monoclinic HfO2 (space group P21/c), In on Hf's site next to interstitial H, charge +1, spin 1/2, about C1 symmetry, nucleus: Hf with 7 O at 2.07 to 2.20 Å, 2.07 Å from the atom with the most spin; DD-PBE0 on HSE06 geometries (remark: the isotropic part lacks core polarization); Hf-177 isotropic HFCC: -21.9 MHz; dipolar ¹⁷⁷Hf hyperfine coupling constant T (A∥ = a_iso + 2T): 0.72 MHz